DFT results

According to LDA, VFe in P4/mmm has a D(E) averaged from about 0.2 eV below to about 0.2 eV above E$_F$ of 1.521 states/eV per atom, a mean carrier speed at the Fermi energy of 2.555 10⁵ m/s, a DOS spin polarization near E$_F$ of 55.23 % and a largest local magnetic moment (spin contribution) of 0.668 Bohr magnetons. In experiments on VFe (Pm-3m), the ordered moment is 0.91 μB (for Fe, ordered alloy, average Fe moment).

According to HSEsol, MnCo$_5$Ga$_4$ in P4/mmm, tetragonal has a D(E) averaged from about 0.2 eV below to about 0.2 eV above E$_F$ of 0.353 states/eV per atom, a DOS spin polarization near E$_F$ of -17.64 % and a largest local magnetic moment (spin contribution) of 3.719 Bohr magnetons.

At the r2SCAN level, RhPt$_2$Cu$_4$Ni in I4/mmm, tetragonal (-0.5% biaxial strain in the (001) plane) shows a D(E) averaged from about 0.2 eV below to about 0.2 eV above E$_F$ of 1.278 states/eV per atom, an energy relative to the unstrained structure of 0.277 meV per atom and an average of the two in-plane principal stresses (tension taken as positive) of -0.825 GPa.

According to PBEsol, SrAgSb in P$\bar{6}$m2, hexagonal (on the lattice of BaAgSb) has a D(E) averaged from about 0.2 eV below to about 0.2 eV above E$_F$ of 0.183 states/eV per atom.

According to MS-PBEl, Zr$_3$W$_3$Ir$_2$ in Pmm2, orthorhombic (on the lattice of Zr3Nb3Ir2) has a D(E) averaged from about 0.2 eV below to about 0.2 eV above E$_F$ of 0.713 states/eV per atom.

At the PBEsol level, Ti3CrN4 in R-3m shows a D(E) averaged from about 0.2 eV below to about 0.2 eV above E$_F$ of 0.378 states/eV per atom, a DOS spin polarization near E$_F$ of -12.57 % and a largest local magnetic moment (spin contribution) of 2.113 Bohr magnetons.

At the WC level, W2CrMn in Fm-3m (on the lattice of V2CrMn) shows a D(E) averaged from about 0.2 eV below to about 0.2 eV above E$_F$ of 0.755 states/eV per atom, a mean carrier speed at the Fermi energy of 3.759 10⁵ m/s and a largest local magnetic moment (spin contribution) of 0.000 Bohr magnetons.

At the r2SCAN level, HfVS$_3$Te in P3m1, trigonal shows a D(E) averaged from about 0.2 eV below to about 0.2 eV above E$_F$ of 0.393 states/eV per atom, a DOS spin polarization near E$_F$ of 74.06 % and a largest local magnetic moment (spin contribution) of 1.534 Bohr magnetons.

At the PBEsol level, Cr4FeAl5 in P4/mmm shows a D(E) averaged from about 0.2 eV below to about 0.2 eV above E$_F$ of 0.724 states/eV per atom, a DOS spin polarization near E$_F$ of -33.37 % and a largest local magnetic moment (spin contribution) of 2.465 Bohr magnetons.

At the PBEsol level, ordered Ta$_{0.75}$Nb$_{0.25}$Mo in P4/mmm, tetragonal shows a D(E) averaged from about 0.2 eV below to about 0.2 eV above E$_F$ of 0.638 states/eV per atom.

At the PBEsol level, Rh$_2$Co in C2/m, monoclinic (-0.75% uniaxial strain along [010]) shows a D(E) averaged from about 0.2 eV below to about 0.2 eV above E$_F$ of 1.396 states/eV per atom, a DOS spin polarization near E$_F$ of 11.34 %, a largest local magnetic moment (spin contribution) of 1.853 Bohr magnetons, an energy relative to the unstrained structure of 0.862 meV per atom and a uniaxial stress σ (positive in tension) of -2.815 GPa.

At the HSE06 level, Ti$_2$MnIn in P4/mmm, tetragonal shows a D(E) averaged from about 0.2 eV below to about 0.2 eV above E$_F$ of 0.257 states/eV per atom and a mean carrier speed at the Fermi energy of 3.967 10⁵ m/s.

At the HSE06 level, NiAgIr$_6$ in P4/mmm, tetragonal shows a D(E) averaged from about 0.2 eV below to about 0.2 eV above E$_F$ of 0.619 states/eV per atom, a DOS spin polarization near E$_F$ of -30.94 %, a Hill shear modulus of 123.6 GPa, a polycrystalline Young's modulus (Hill) of 325.9 GPa, an elastic constant C$_{11}$ of 419.5 GPa and an elastic constant C$_{12}$ of 248.5 GPa.

According to r2SCAN, SnGe in C2/m (-2.4% biaxial strain in the (010) plane) has a D(E) averaged from about 0.2 eV below to about 0.2 eV above E$_F$ of 0.375 states/eV per atom.

According to r2SCAN, ordered Zn$_4$Al$_{0.5}$Ga$_{0.5}$ in C2/m, monoclinic (-1.5% biaxial strain in the (001) plane) has a D(E) averaged from about 0.2 eV below to about 0.2 eV above E$_F$ of 0.285 states/eV per atom and an average of the two in-plane principal stresses (tension taken as positive) of -1.278 GPa.

At the vdW-DF2 level, Hf$_2$PdNi$_3$Al$_2$ in P3m1, trigonal (-1.5% uniaxial strain along [11-20]) shows a D(E) averaged from about 0.2 eV below to about 0.2 eV above E$_F$ of 0.606 states/eV per atom.

At the r2SCAN level, VCo5Al2 in R-3m (remark: doubtful) shows a D(E) averaged from about 0.2 eV below to about 0.2 eV above E$_F$ of 0.663 states/eV per atom, a DOS spin polarization near E$_F$ of -8.34 % and a largest local magnetic moment (spin contribution) of 2.091 Bohr magnetons.

According to PBEsol, VTa$_2$NiSi$_4$ in Pmm2, orthorhombic (at 3 GPa) has a D(E) averaged from about 0.2 eV below to about 0.2 eV above E$_F$ of 0.393 states/eV per atom.

According to LDA (VWN), FeCo$_5$Ga$_2$ in I4/mmm, tetragonal has a D(E) averaged from about 0.2 eV below to about 0.2 eV above E$_F$ of 0.977 states/eV per atom, a DOS spin polarization near E$_F$ of -58.04 % and a largest local magnetic moment (spin contribution) of 2.648 Bohr magnetons.

According to r2SCAN, MgHfPtZn in P4$_2$/mmc, tetragonal has a D(E) averaged from about 0.2 eV below to about 0.2 eV above E$_F$ of 0.432 states/eV per atom.

At the SOGGA level, MnNi$_3$S$_4$ in P$\bar{4}$3m, cubic shows a D(E) averaged from about 0.2 eV below to about 0.2 eV above E$_F$ of 0.526 states/eV per atom.

According to WC, CoNi$_3$Ge$_2$ in P4mm, tetragonal has a D(E) averaged from about 0.2 eV below to about 0.2 eV above E$_F$ of 0.667 states/eV per atom.

According to rMS-RPBEl, V2MoTe6 in C2/m (-0.75% uniaxial strain along [100]) (remark: doubtful) has a D(E) averaged from about 0.2 eV below to about 0.2 eV above E$_F$ of 0.365 states/eV per atom.

According to r2SCAN, Ca$_3$Hg$_2$As$_4$ in C2/m, monoclinic has a D(E) averaged from about 0.2 eV below to about 0.2 eV above E$_F$ of 0.072 states/eV per atom, a Hill shear modulus of 25.88 GPa, a polycrystalline Young's modulus (Hill) of 66.42 GPa, an isotropic Poisson ratio (VRH) of 0.283, a longitudinal wave velocity of the polycrystalline aggregate of 3.685 km s⁻¹ and an isotropic aggregate V$_S$ of 2.027 km s⁻¹.